Simulation summary

Compound; Symmetry; Case; Method; Remark; Result
wurtzite GaN; P63mc; B on Ga's site next to interstitial N, charge +2, Cs symmetry, local vibrational mode: the 3rd highest of 11; DFT-r2SCAN; -; "isotopic shift in harmonic frequency on replacing the defect's ¹⁴N with ¹⁵N -4.9 1/cm; Δω_harm (¹¹B→¹⁰B at defect B) 14.1 1/cm"
wurtzite ZnO; P63mc; N on O's site next to Na on Zn's site, charge +4, C1 symmetry, local vibrational mode: the highest of 5 found about its light atoms, mainly a stretch of O-N; DFT-r2SCAN; "its lab check passed, but had no case like this; further local modes may be missing"; "isotopic shift in harmonic frequency on replacing the defect's ¹⁴N with ¹⁵N -25.3 1/cm; ¹⁶O → ¹⁸O isotope shift of the harmonic frequency for an O atom 1.25 Å from the defect N atom -29.9 1/cm"
magnesium oxide (MgO); No. 225; F–B defect pair (FO–BMg), charge +2, Cs symmetry, local vibrational mode: the 4th highest of 4; DFT-r2SCAN; its lab check passed, but had no case like this; Δω_harm (¹¹B→¹⁰B at defect B) 21.7 1/cm
2H-tungsten diselenide; -; H–Nb defect pair (H(i)–Nb(W)), 2H polytype, at the measured lattice, charge 0, C2v symmetry, local vibrational mode: the 2nd highest of 4; DFT-r2SCAN; -; "Δω_harm (H→D at the defect) -396.1 1/cm; ν(H)/ν(D) (harmonic, H → D at the defect) 1.412"
m-zirconia; -; Y–N defect pair (YZr–NO), charge +3, at a 3-fold site of O, C1 symmetry, local vibrational mode: the 2nd highest of 2, an asymmetric O-N-O stretch; DFT-r2SCAN; its lab check passed, but had no case like this; isotopic shift in harmonic frequency on replacing the defect's ¹⁴N with ¹⁵N -18.7 1/cm
diamond-cubic Ge; Fd-3m; C on Ge's site next to N on Ge's site, at the measured lattice, charge -3, C1 symmetry, local vibrational mode: the highest of 5, mainly a stretch of C-N; DFT-r2SCAN; -; "isotopic shift in harmonic frequency on replacing the defect's ¹⁴N with ¹⁵N -28.1 1/cm; ¹²C→¹³C isotope shift of the harmonic frequency for the defect's C atom -31.7 1/cm"
2H-WS2; P63/mmc; C on S's site, 2H polytype, at the measured lattice, charge -1, C3v symmetry, local vibrational mode: the highest of 2, 2-fold degenerate; DFT-r2SCAN; -; ¹²C→¹³C isotope shift of the harmonic frequency for the defect's C atom -23.9 1/cm
monoclinic hafnium oxide; No. 14; Ti–Si defect pair (TiHf–SiHf), charge -1, C1 symmetry, local vibrational mode: the 2nd highest of 3, mainly a stretch of O-Si; DFT-r2SCAN; its lab check passed, but had no case like this; "Δω_harm (²⁸Si→³⁰Si at defect Si) -5.1 1/cm; ¹⁶O → ¹⁸O isotope shift of the harmonic frequency for an O atom 1.65 Å from the defect Si atom -31.0 1/cm"